Relaxed structures from a DFT study of the reaction C4H7O* + H2 → butanal + H* at a full inhibitor layer of butanal (bound by butanal → C4H7O* + ½ H2; 5.4 per nm²) on bare Pt(111)

They can include metastable forms and reference structures, such as a clean host or a free molecule. Learned potentials proposed many of the starting structures, and made any amorphous part.

A slab (C36H63O9Pt100), relaxed in r2SCAN+rVV10 with the first 50 atoms held:
208
Lattice="13.878 0 0 -6.939 12.0187 0 0 0 30" pbc="T T F"
Pt 0 1.602 6
Pt 2.776 1.602 6
Pt 5.551 1.602 6
Pt 8.327 1.602 6
Pt 11.102 1.602 6
Pt -1.388 4.006 6
Pt 1.388 4.006 6
Pt 4.163 4.006 6
Pt 6.939 4.006 6
Pt 9.715 4.006 6
Pt -2.776 6.41 6
Pt 0 6.41 6
Pt 2.776 6.41 6
Pt 5.551 6.41 6
Pt 8.327 6.41 6
Pt -4.163 8.814 6
Pt -1.388 8.814 6
Pt 1.388 8.814 6
Pt 4.163 8.814 6
Pt 6.939 8.814 6
Pt -5.551 11.217 6
Pt -2.776 11.217 6
Pt 0 11.217 6
Pt 2.776 11.217 6
Pt 5.551 11.217 6
Pt 1.388 0.801 8.266
Pt 4.163 0.801 8.266
Pt 6.939 0.801 8.266
Pt 9.715 0.801 8.266
Pt 12.49 0.801 8.266
Pt 0 3.205 8.266
Pt 2.776 3.205 8.266
Pt 5.551 3.205 8.266
Pt 8.327 3.205 8.266
Pt 11.102 3.205 8.266
Pt -1.388 5.609 8.266
Pt 1.388 5.609 8.266
Pt 4.163 5.609 8.266
Pt 6.939 5.609 8.266
Pt 9.715 5.609 8.266
Pt -2.776 8.012 8.266
Pt 0 8.012 8.266
Pt 2.776 8.012 8.266
Pt 5.551 8.012 8.266
Pt 8.327 8.012 8.266
Pt -4.163 10.416 8.266
Pt -1.388 10.416 8.266
Pt 1.388 10.416 8.266
Pt 4.163 10.416 8.266
Pt 6.939 10.416 8.266
Pt 2.791 0.012 10.507
Pt 5.568 0.005 10.539
Pt 8.376 0.006 10.48
Pt 11.156 0.002 10.536
Pt -1.365 2.378 10.507
Pt 1.429 2.426 10.514
Pt 4.233 2.408 10.53
Pt 6.976 2.398 10.508
Pt 0.056 4.799 10.515
Pt 2.805 4.827 10.529
Pt 5.592 4.839 10.514
Pt 8.393 4.78 10.52
Pt 11.12 4.766 10.49
Pt -4.138 7.231 10.489
Pt -1.334 7.205 10.474
Pt 1.461 7.238 10.547
Pt 6.959 7.195 10.524
Pt -2.737 9.626 10.513
Pt 0.058 9.581 10.541
Pt 5.574 9.596 10.511
Pt 9.743 2.382 10.631
Pt 4.231 7.232 10.624
Pt -5.491 9.625 10.568
Pt 2.821 9.577 10.589
Pt -6.892 11.982 10.578
Pt -1.288 4.044 12.741
Pt -2.664 6.378 12.684
Pt 8.402 6.401 12.748
Pt 0.104 11.227 12.719
Pt 2.83 11.224 12.739
Pt 0.105 1.654 12.779
Pt 2.874 1.677 12.758
Pt 4.235 4.038 12.76
Pt 7.031 4.049 12.754
Pt 0.096 6.431 12.756
Pt 2.854 6.443 12.817
Pt -1.279 8.834 12.782
Pt 7.07 8.798 12.751
Pt 5.714 11.211 12.821
Pt -2.646 11.284 12.794
Pt 5.658 1.664 12.941
Pt 8.475 1.66 12.857
Pt -4.052 8.748 12.887
Pt 11.233 1.597 12.964
Pt 1.482 4.037 12.995
Pt 9.817 4.056 13.033
Pt 4.28 8.861 13.048
Pt -5.398 11.246 12.968
Pt 5.629 6.393 13.052
Pt 1.462 8.834 13.131
C 6.372 1.571 14.744
C -3.37 8.555 14.706
C 4.721 9.537 14.825
C -4.681 11.46 14.769
O 7.606 1.531 14.897
C 11.747 1.535 14.857
C 10.221 4.317 14.95
O -2.154 8.625 14.901
O 5.305 10.63 14.923
O -3.458 11.326 14.928
C 1.444 3.816 14.97
C 5.801 6.155 15.005
H -0.151 10.545 14.984
H -0.183 5.197 15.105
C 1.149 8.852 15.092
O -0.976 1.729 15.181
O -2.506 4.353 15.326
H 4.566 4.456 15.285
H 3.736 5.967 15.439
O 2.059 2.929 15.507
H 8.39 5.212 15.521
H 0.672 0.528 15.612
O 6.759 6.585 15.607
H 10.345 0.207 15.661
H 9.808 1.849 15.66
C 0.645 4.847 15.728
C 4.664 5.457 15.731
H 8.657 8.929 15.658
C 0.524 10.092 15.723
H 4.689 2.245 15.839
H 1.314 5.712 15.815
H 9.21 7.304 15.76
O 1.447 7.902 15.772
H 3.627 8.048 15.846
C -4.318 8.34 15.849
H 1.342 10.816 15.85
H 4.97 0.54 15.892
C 10.679 1.23 15.877
H 8.506 3.527 15.906
C 9.076 4.464 15.926
C -5.56 11.782 15.939
C 5.489 1.505 15.954
C 4.417 8.759 16.069
H -6.18 10.895 16.123
H 5.331 8.182 16.248
H 2.793 1.043 16.887
H -0.565 3.571 16.939
H -0.84 8.933 16.888
C -0.221 9.818 17.031
H 3.468 10.439 17.045
C 0.131 4.399 17.089
C 2.137 0.223 17.18
C 4.831 5.391 17.244
H -1.37 5.948 17.157
C -3.716 8.628 17.219
H -3.191 9.585 17.179
H -0.914 10.654 17.184
H 7.024 0.883 17.321
C 11.154 1.393 17.313
C 6.243 1.648 17.27
H 6.764 2.61 17.276
C 9.547 4.827 17.332
H 10.089 5.776 17.284
C 4.099 9.588 17.315
H 11.588 2.39 17.427
H -2.954 7.877 17.448
H 5.969 10.669 17.411
H 11.964 0.687 17.509
H 3.161 4.04 17.532
H 5.627 4.683 17.488
H 5.168 6.363 17.618
H -4.161 11.438 17.552
H 0.954 4.019 17.698
H 10.277 4.092 17.675
C -0.564 5.561 17.786
H 2.757 5.74 17.756
H 0.533 1.485 17.889
C 3.533 4.988 17.926
H 7.646 5.646 17.971
H 0.134 6.382 17.973
H 3.495 8.96 17.974
H 9.213 1.918 18.124
H 8.378 9.463 18.116
C 5.34 10.057 18.057
H 9.585 0.2 18.226
H 1.292 8.774 18.171
C 1.191 0.701 18.271
C 10.018 1.201 18.306
C 8.398 4.938 18.323
H 8.529 7.721 18.325
C -4.787 8.656 18.3
C 0.646 9.646 18.268
H 4.529 2.291 18.438
H 5.932 9.2 18.391
H 1.278 10.521 18.442
H 4.847 0.56 18.523
C 5.324 1.542 18.477
H 7.904 3.974 18.469
H -6.374 11.908 18.648
H -0.996 5.254 18.741
H 5.08 10.65 18.936
H 3.667 4.882 19.005
H 1.748 1.11 19.117
H 0.023 9.507 19.154
H 10.36 1.334 19.334
H 8.756 5.273 19.299
H -4.35 8.816 19.288
H 5.878 1.689 19.406

A slab (C36H65O9Pt100), relaxed in r2SCAN+rVV10 with the first 50 atoms held:
210
Lattice="13.878 0 0 -6.939 12.0187 0 0 0 30" pbc="T T F"
Pt 0 1.602 6
Pt 2.776 1.602 6
Pt 5.551 1.602 6
Pt 8.327 1.602 6
Pt 11.102 1.602 6
Pt -1.388 4.006 6
Pt 1.388 4.006 6
Pt 4.163 4.006 6
Pt 6.939 4.006 6
Pt 9.715 4.006 6
Pt -2.776 6.41 6
Pt 0 6.41 6
Pt 2.776 6.41 6
Pt 5.551 6.41 6
Pt 8.327 6.41 6
Pt -4.163 8.814 6
Pt -1.388 8.814 6
Pt 1.388 8.814 6
Pt 4.163 8.814 6
Pt 6.939 8.814 6
Pt -5.551 11.217 6
Pt -2.776 11.217 6
Pt 0 11.217 6
Pt 2.776 11.217 6
Pt 5.551 11.217 6
Pt 1.388 0.801 8.266
Pt 4.163 0.801 8.266
Pt 6.939 0.801 8.266
Pt 9.715 0.801 8.266
Pt 12.49 0.801 8.266
Pt 0 3.205 8.266
Pt 2.776 3.205 8.266
Pt 5.551 3.205 8.266
Pt 8.327 3.205 8.266
Pt 11.102 3.205 8.266
Pt -1.388 5.609 8.266
Pt 1.388 5.609 8.266
Pt 4.163 5.609 8.266
Pt 6.939 5.609 8.266
Pt 9.715 5.609 8.266
Pt -2.776 8.012 8.266
Pt 0 8.012 8.266
Pt 2.776 8.012 8.266
Pt 5.551 8.012 8.266
Pt 8.327 8.012 8.266
Pt -4.163 10.416 8.266
Pt -1.388 10.416 8.266
Pt 1.388 10.416 8.266
Pt 4.163 10.416 8.266
Pt 6.939 10.416 8.266
Pt 2.78 0.001 10.503
Pt 5.563 0.008 10.532
Pt 8.363 0.014 10.477
Pt 11.144 0.004 10.525
Pt 1.426 2.426 10.505
Pt 4.229 2.409 10.525
Pt 6.964 2.411 10.504
Pt 12.498 2.378 10.504
Pt 0.053 4.796 10.511
Pt 2.803 4.829 10.528
Pt 8.381 4.797 10.523
Pt 11.111 4.767 10.49
Pt 5.587 4.865 10.516
Pt -4.141 7.233 10.497
Pt -1.337 7.205 10.473
Pt 1.458 7.24 10.538
Pt -2.746 9.624 10.507
Pt 0.055 9.587 10.535
Pt 5.589 9.592 10.544
Pt 9.725 2.391 10.634
Pt 6.959 7.228 10.574
Pt -5.505 9.612 10.59
Pt 2.826 9.581 10.577
Pt -6.904 11.978 10.577
Pt 4.233 7.247 10.653
Pt -1.3 4.036 12.737
Pt 7.004 4.04 12.743
Pt -2.657 6.37 12.688
Pt 0.083 11.227 12.726
Pt 2.795 11.234 12.725
Pt 0.08 1.654 12.758
Pt 2.857 1.672 12.751
Pt 4.213 4.019 12.757
Pt 0.084 6.419 12.75
Pt 2.819 6.432 12.815
Pt 8.406 6.368 12.768
Pt -1.272 8.834 12.779
Pt 5.656 11.245 12.808
Pt -2.665 11.275 12.789
Pt 5.632 1.652 12.935
Pt 8.446 1.661 12.858
Pt -3.998 8.763 12.902
Pt 7.054 8.848 12.916
Pt 11.205 1.612 12.977
Pt 1.461 4.022 12.999
Pt 9.808 4.045 13.041
Pt -5.409 11.282 12.964
Pt 5.547 6.357 13.096
Pt 1.451 8.828 13.091
Pt 4.238 8.867 13.093
H 7.79 7.529 13.818
H 7.067 9.186 14.424
C 6.332 1.565 14.744
C -3.307 8.589 14.727
C 4.64 9.63 14.848
C -4.742 11.475 14.789
O 7.565 1.528 14.902
C 11.668 1.565 14.893
O -2.091 8.661 14.915
O 5.168 10.758 14.885
C 1.393 3.766 14.972
C 10.167 4.343 14.967
O -3.532 11.339 14.992
H -0.229 5.153 15.113
C 5.65 6.11 15.057
C 1.212 8.776 15.057
H -0.095 10.466 15.071
O 12.808 1.77 15.246
H 4.261 4.513 15.272
O 11.307 4.403 15.366
O 2 2.868 15.499
H 8.346 5.272 15.501
H 3.592 6.091 15.541
H 10.211 0.254 15.649
H 0.59 0.552 15.582
H 9.724 1.91 15.665
C 0.591 4.788 15.739
O 6.61 6.499 15.683
O 1.535 7.798 15.686
H -5.122 8.998 15.731
C 4.472 5.472 15.768
H 1.266 5.646 15.845
H 9.257 7.348 15.782
C 0.62 9.993 15.756
H 4.865 0.58 15.856
C 10.572 1.263 15.885
C 5.441 1.509 15.947
H 4.686 2.299 15.851
H 8.401 3.58 15.864
C 8.999 4.498 15.914
C -4.24 8.372 15.886
H 1.444 10.715 15.859
C -5.68 11.777 15.92
H 7.541 10.903 16.038
H 3.638 8.24 16.13
H 5.388 8.269 16.19
C 4.497 8.909 16.156
H -0.659 3.525 16.924
H 2.595 1.001 17.024
H -0.671 8.789 16.957
C 0.061 4.328 17.09
C -0.036 9.665 17.098
C 1.945 0.147 17.222
H -1.398 5.914 17.187
H -3.108 9.579 17.246
H 6.944 0.775 17.29
C 11.02 1.388 17.335
C 6.193 1.569 17.271
H 6.749 2.509 17.323
C 9.442 4.828 17.338
C 4.691 5.309 17.266
H 10.005 5.766 17.319
C -3.622 8.614 17.256
H -0.709 10.494 17.344
H 5.332 10.51 17.315
H 5.483 4.572 17.431
C 4.491 9.816 17.382
H 3.585 10.427 17.38
H 11.804 0.656 17.537
H 11.48 2.37 17.478
H -2.853 7.862 17.453
H 3.029 3.954 17.572
H -4.352 11.352 17.569
H 0.871 3.913 17.694
H 10.151 4.074 17.684
H 5.064 6.249 17.679
C -0.601 5.497 17.808
H 0.295 1.34 17.943
H 2.639 5.647 17.865
C 3.418 4.888 17.981
H 7.539 5.667 17.951
H 0.118 6.296 18.008
H 1.605 8.604 18.025
H 9.091 1.975 18.131
H 9.37 0.24 18.155
H 8.44 9.366 18.171
C 0.923 0.516 18.287
C 9.854 1.211 18.294
C 8.274 4.942 18.305
C -4.688 8.588 18.343
C 0.926 9.426 18.251
H 7.759 3.985 18.423
H 8.668 7.63 18.361
H 4.74 0.48 18.455
C 5.261 1.441 18.466
H 4.501 2.226 18.463
H 1.527 10.314 18.465
H -6.671 11.69 18.522
H 3.781 8.277 18.745
H 5.534 8.472 18.722
C 4.585 9.013 18.671
H -1.04 5.186 18.759
H 3.592 4.747 19.05
H 1.412 0.824 19.214
H 0.382 9.172 19.163
H 10.179 1.276 19.335
H 8.616 5.251 19.295
H -4.255 8.756 19.331
H 5.815 1.512 19.404
H 4.522 9.663 19.545

A slab (C36H65O9Pt100), relaxed in r2SCAN+rVV10 with the first 50 atoms held:
210
Lattice="13.878 0 0 -6.939 12.0187 0 0 0 30" pbc="T T F"
Pt 0 1.602 6
Pt 2.776 1.602 6
Pt 5.551 1.602 6
Pt 8.327 1.602 6
Pt 11.102 1.602 6
Pt -1.388 4.006 6
Pt 1.388 4.006 6
Pt 4.163 4.006 6
Pt 6.939 4.006 6
Pt 9.715 4.006 6
Pt -2.776 6.41 6
Pt 0 6.41 6
Pt 2.776 6.41 6
Pt 5.551 6.41 6
Pt 8.327 6.41 6
Pt -4.163 8.814 6
Pt -1.388 8.814 6
Pt 1.388 8.814 6
Pt 4.163 8.814 6
Pt 6.939 8.814 6
Pt -5.551 11.217 6
Pt -2.776 11.217 6
Pt 0 11.217 6
Pt 2.776 11.217 6
Pt 5.551 11.217 6
Pt 1.388 0.801 8.266
Pt 4.163 0.801 8.266
Pt 6.939 0.801 8.266
Pt 9.715 0.801 8.266
Pt 12.49 0.801 8.266
Pt 0 3.205 8.266
Pt 2.776 3.205 8.266
Pt 5.551 3.205 8.266
Pt 8.327 3.205 8.266
Pt 11.102 3.205 8.266
Pt -1.388 5.609 8.266
Pt 1.388 5.609 8.266
Pt 4.163 5.609 8.266
Pt 6.939 5.609 8.266
Pt 9.715 5.609 8.266
Pt -2.776 8.012 8.266
Pt 0 8.012 8.266
Pt 2.776 8.012 8.266
Pt 5.551 8.012 8.266
Pt 8.327 8.012 8.266
Pt -4.163 10.416 8.266
Pt -1.388 10.416 8.266
Pt 1.388 10.416 8.266
Pt 4.163 10.416 8.266
Pt 6.939 10.416 8.266
Pt 2.779 0.004 10.498
Pt 5.561 0.009 10.529
Pt 8.367 0.013 10.476
Pt 11.148 -0.001 10.531
Pt 1.424 2.425 10.505
Pt 4.231 2.413 10.524
Pt 6.967 2.412 10.504
Pt 12.497 2.375 10.503
Pt 0.052 4.792 10.51
Pt 2.802 4.829 10.528
Pt 8.38 4.798 10.524
Pt 11.11 4.766 10.49
Pt 5.586 4.868 10.517
Pt -4.144 7.233 10.501
Pt -1.34 7.203 10.472
Pt 1.457 7.239 10.535
Pt -2.752 9.625 10.505
Pt 0.051 9.587 10.528
Pt 9.727 2.389 10.634
Pt 6.957 7.228 10.577
Pt -5.507 9.61 10.594
Pt 2.825 9.58 10.579
Pt 5.588 9.59 10.551
Pt -6.903 11.976 10.577
Pt 4.231 7.248 10.654
Pt 2.859 1.677 12.745
Pt -1.305 4.03 12.735
Pt 7 4.047 12.744
Pt -2.663 6.364 12.689
Pt 0.08 6.41 12.744
Pt 0.084 11.231 12.714
Pt 2.799 11.232 12.731
Pt 0.076 1.649 12.759
Pt 4.215 4.026 12.758
Pt 2.815 6.434 12.817
Pt 8.397 6.369 12.773
Pt -1.285 8.83 12.766
Pt 5.665 11.225 12.826
Pt -2.662 11.28 12.782
Pt 5.636 1.656 12.936
Pt 8.45 1.662 12.856
Pt -4.007 8.76 12.915
Pt 7.052 8.843 12.928
Pt 11.205 1.602 12.976
Pt 1.461 4.019 12.997
Pt 9.803 4.046 13.043
Pt -5.406 11.281 12.954
Pt 5.54 6.369 13.108
Pt 1.436 8.83 13.074
Pt 4.226 8.872 13.105
H 7.8 7.525 13.834
H 7.055 9.158 14.439
C 6.345 1.559 14.74
C -3.29 8.607 14.731
C -4.708 11.516 14.761
O 7.58 1.528 14.893
C 11.684 1.555 14.885
O -2.066 8.671 14.887
C 4.569 9.637 14.874
O 5.194 10.708 14.942
C 1.417 3.743 14.967
C 10.144 4.341 14.972
C 1.049 8.762 15.017
O -3.495 11.359 14.951
H -0.263 5.058 15.129
C 5.615 6.165 15.078
H -0.221 10.461 15.084
O 12.83 1.755 15.224
H 4.358 4.463 15.292
O 11.28 4.372 15.385
O 2.066 2.87 15.486
H 8.336 5.315 15.489
H 3.545 5.978 15.502
H 0.787 0.762 15.566
O 1.196 7.736 15.631
H 10.266 0.235 15.696
H 9.739 1.882 15.675
C 0.575 4.722 15.746
O 6.532 6.623 15.716
C 0.565 10.028 15.716
H 1.387 10.757 15.68
H 4.648 2.205 15.835
C 4.469 5.447 15.771
H 1.214 5.606 15.85
H 9.222 7.445 15.83
H 4.967 0.507 15.895
C 10.605 1.259 15.899
H 8.354 3.618 15.853
C 8.968 4.526 15.908
C -4.176 8.426 15.936
H -5.002 9.138 15.857
C -5.616 11.886 15.889
C 5.465 1.483 15.951
H -6.401 11.123 15.957
H 4.123 7.942 16.082
C 4.074 9.027 16.156
H 3.006 9.253 16.163
H -0.615 3.41 16.936
H 6.788 9.414 16.853
H 2.762 0.91 17.064
C 0.08 4.234 17.1
H -0.662 8.96 17.093
C 0.053 9.782 17.133
C 2.026 0.119 17.214
H -1.432 5.765 17.242
H 7.033 0.914 17.3
C 11.074 1.432 17.336
C 6.219 1.643 17.265
H 6.698 2.627 17.281
C 9.411 4.845 17.334
C 4.653 5.332 17.279
H 10.006 5.762 17.316
H -2.669 7.779 17.318
C -3.429 8.563 17.257
H -2.884 9.511 17.251
C 4.702 9.56 17.44
H -0.509 10.673 17.437
H 4.643 10.651 17.435
H 11.907 0.75 17.531
H 11.481 2.439 17.452
H 5.493 4.664 17.485
H -4.36 11.247 17.525
H 3.072 3.878 17.559
H 0.912 3.839 17.687
H 10.091 4.066 17.687
H 4.942 6.307 17.683
C 6.136 9.115 17.676
C -0.608 5.372 17.842
H 2.575 5.544 17.838
H 6.214 8.031 17.757
H 7.539 5.755 17.941
H 1.627 8.535 17.949
H 0.496 1.438 17.98
C 3.396 4.835 17.971
H 0.085 6.195 18.035
H 9.517 0.205 18.218
H 9.132 1.922 18.164
C 1.124 9.478 18.17
H 1.881 10.265 18.207
C 1.032 0.538 18.287
C 9.943 1.206 18.325
C 8.243 5.001 18.296
H 4.077 9.218 18.27
H 7.694 4.063 18.41
H 8.911 7.595 18.448
H 4.867 0.482 18.5
C 5.313 1.48 18.475
H 4.495 2.204 18.46
C -4.357 8.5 18.459
H -5.04 9.351 18.473
H -6.649 11.774 18.468
H 6.527 9.554 18.594
H -1.016 5.036 18.799
H 3.558 4.711 19.044
H 1.535 0.748 19.234
H 0.685 9.397 19.167
H 8.593 5.295 19.288
H 10.286 1.314 19.356
H 5.87 1.623 19.403
H -3.789 8.513 19.391

A slab (C36H63O9Pt100), relaxed in r2SCAN+rVV10 with the first 50 atoms held:
208
Lattice="13.878 0 0 -6.939 12.0187 0 0 0 30" pbc="T T F"
Pt 0 1.602 6
Pt 2.776 1.602 6
Pt 5.551 1.602 6
Pt 8.327 1.602 6
Pt 11.102 1.602 6
Pt -1.388 4.006 6
Pt 1.388 4.006 6
Pt 4.163 4.006 6
Pt 6.939 4.006 6
Pt 9.715 4.006 6
Pt -2.776 6.41 6
Pt 0 6.41 6
Pt 2.776 6.41 6
Pt 5.551 6.41 6
Pt 8.327 6.41 6
Pt -4.163 8.814 6
Pt -1.388 8.814 6
Pt 1.388 8.814 6
Pt 4.163 8.814 6
Pt 6.939 8.814 6
Pt -5.551 11.217 6
Pt -2.776 11.217 6
Pt 0 11.217 6
Pt 2.776 11.217 6
Pt 5.551 11.217 6
Pt 1.388 0.801 8.266
Pt 4.163 0.801 8.266
Pt 6.939 0.801 8.266
Pt 9.715 0.801 8.266
Pt 12.49 0.801 8.266
Pt 0 3.205 8.266
Pt 2.776 3.205 8.266
Pt 5.551 3.205 8.266
Pt 8.327 3.205 8.266
Pt 11.102 3.205 8.266
Pt -1.388 5.609 8.266
Pt 1.388 5.609 8.266
Pt 4.163 5.609 8.266
Pt 6.939 5.609 8.266
Pt 9.715 5.609 8.266
Pt -2.776 8.012 8.266
Pt 0 8.012 8.266
Pt 2.776 8.012 8.266
Pt 5.551 8.012 8.266
Pt 8.327 8.012 8.266
Pt -4.163 10.416 8.266
Pt -1.388 10.416 8.266
Pt 1.388 10.416 8.266
Pt 4.163 10.416 8.266
Pt 6.939 10.416 8.266
Pt 2.792 0.012 10.507
Pt 5.568 0.005 10.539
Pt 8.376 0.007 10.48
Pt 11.156 0.002 10.537
Pt -1.365 2.377 10.506
Pt 1.428 2.426 10.516
Pt 4.233 2.408 10.53
Pt 6.977 2.399 10.508
Pt 0.056 4.8 10.514
Pt 2.805 4.826 10.53
Pt 5.592 4.838 10.514
Pt 8.393 4.78 10.521
Pt 11.119 4.766 10.49
Pt -4.139 7.231 10.489
Pt -1.334 7.206 10.474
Pt 1.462 7.239 10.547
Pt 6.96 7.194 10.524
Pt -2.737 9.626 10.513
Pt 0.059 9.582 10.539
Pt 5.575 9.596 10.511
Pt 9.743 2.382 10.632
Pt 4.233 7.232 10.624
Pt -5.491 9.626 10.568
Pt 2.822 9.578 10.588
Pt -6.891 11.982 10.579
Pt -1.288 4.045 12.74
Pt -2.665 6.379 12.685
Pt 8.403 6.401 12.75
Pt 7.071 8.798 12.749
Pt 0.106 11.227 12.718
Pt 2.831 11.224 12.739
Pt 0.107 1.656 12.781
Pt 2.876 1.676 12.759
Pt 4.236 4.038 12.76
Pt 7.031 4.049 12.755
Pt 0.096 6.432 12.756
Pt 2.855 6.443 12.816
Pt -1.278 8.834 12.78
Pt 5.715 11.211 12.82
Pt -2.644 11.283 12.794
Pt 5.658 1.664 12.941
Pt 8.475 1.661 12.858
Pt -4.05 8.749 12.887
Pt 11.233 1.597 12.963
Pt 1.483 4.038 12.995
Pt 9.818 4.056 13.036
Pt 4.281 8.861 13.048
Pt -5.396 11.247 12.97
Pt 5.63 6.393 13.051
Pt 1.464 8.833 13.132
C 6.372 1.571 14.744
C -3.37 8.554 14.707
C 4.73 9.534 14.822
C -4.68 11.459 14.771
O 7.607 1.53 14.897
C 11.757 1.539 14.852
O -2.155 8.622 14.904
O 5.312 10.629 14.917
O -3.458 11.324 14.932
C 1.444 3.828 14.972
C 10.222 4.315 14.953
C 5.804 6.153 15.004
H -0.166 10.531 14.973
H -0.184 5.208 15.1
C 1.162 8.86 15.094
O -0.963 1.732 15.169
O -2.505 4.353 15.328
H 4.575 4.45 15.285
H 3.739 5.956 15.437
O 2.056 2.943 15.513
H 8.381 5.195 15.52
H 0.673 0.529 15.614
H 9.809 1.822 15.647
O 6.763 6.581 15.605
H 10.395 0.197 15.691
C 0.646 4.864 15.725
C 4.669 5.452 15.73
H 8.653 8.927 15.651
C 0.517 10.095 15.715
H 4.695 2.253 15.843
H 1.314 5.73 15.807
H 9.209 7.304 15.76
O 1.48 7.922 15.783
H 3.673 8.021 15.846
C -4.322 8.341 15.847
H 1.322 10.834 15.835
H 4.965 0.546 15.889
C 10.697 1.235 15.879
H 8.52 3.514 15.92
C 9.077 4.458 15.93
C -5.559 11.783 15.941
C 5.491 1.506 15.954
C 4.442 8.753 16.069
H -6.179 10.897 16.128
H 5.371 8.206 16.26
H 2.797 1.043 16.888
H -0.561 3.592 16.941
H -0.827 8.924 16.894
C -0.225 9.824 17.026
H 3.415 10.397 17.027
C 0.133 4.421 17.088
C 2.139 0.225 17.181
C 4.835 5.389 17.243
H -1.369 5.97 17.15
C -3.725 8.634 17.219
H -3.202 9.592 17.177
H -0.935 10.647 17.165
H 7.024 0.871 17.316
C 11.166 1.446 17.312
C 6.247 1.639 17.271
H 6.771 2.599 17.282
C 9.545 4.84 17.332
H 10.079 5.792 17.275
C 4.087 9.581 17.306
H 11.56 2.461 17.402
H 5.907 10.745 17.392
H 12.002 0.778 17.522
H 3.164 4.04 17.537
H 5.631 4.681 17.489
H -2.963 7.885 17.454
H 5.174 6.362 17.614
H -4.162 11.44 17.555
H 0.957 4.046 17.698
H 10.281 4.114 17.684
C -0.564 5.585 17.78
H 2.762 5.742 17.752
H 0.543 1.498 17.889
C 3.537 4.99 17.927
H 7.64 5.652 17.966
H 0.133 6.406 17.967
H 3.511 8.933 17.971
C 5.303 10.114 18.044
H 9.202 1.905 18.108
H 8.359 9.465 18.098
H 1.309 8.829 18.182
H 9.653 0.209 18.257
C 1.193 0.707 18.271
C 10.038 1.231 18.309
C 8.395 4.95 18.321
H 8.521 7.725 18.325
C -4.801 8.664 18.294
C 0.643 9.687 18.266
H 4.539 2.284 18.446
H 5.931 9.289 18.392
H 1.254 10.578 18.43
H 4.844 0.55 18.516
C 5.328 1.53 18.478
H 7.906 3.984 18.472
H -6.381 11.917 18.642
H -0.997 5.279 18.736
H 5.015 10.707 18.916
H 3.67 4.89 19.006
H 1.75 1.109 19.12
H 0.021 9.544 19.153
H 10.373 1.408 19.333
H 8.75 5.292 19.296
H -4.371 8.837 19.282
H 5.885 1.665 19.407
